With DFT-PBE, we obtain for Zn3Sb2 (P42/nmc) a DOS within ~0.4 eV of EF of 0.148 states/eV per atom.
Calculations on RuCoNi₂Si₈ (R3m) ([1-100]–[0001] shear strain: +0.75%) with DFT-PBEsol yield a DOS within ~0.4 eV of EF of 0.277 states/eV per atom, an E_strain of 0.131 meV atom⁻¹ and a shear stress τ of 0.432 GPa.
Calculations on ordered Zr₀.₂₅Ti₁.₇₅N (Cm) ((001) in-plane biaxial strain of -1%) with DFT (LDA) yield a DOS within ~0.4 eV of EF of 0.523 states/eV per atom.
With DFT (LDA), we obtain for TaMo₃S₈ (P-6m2) a DOS within ~0.4 eV of EF of 0.177 states/eV per atom.